Simulation summary

Task: estimate the r²SCAN+D3(BJ) result for monoclinic RuO4 (ruthenium(VIII) oxide) in C2/c (+0.75% strain applied along the [100] axis).
Answer: mean atomic volume 15 Å3/atom

Task: estimate the MS-PBEl result for tetragonal HfRb4Se4 in I-42m.
Answer: hole conductivity effective mass (directional harmonic mean) 2.995 mₑ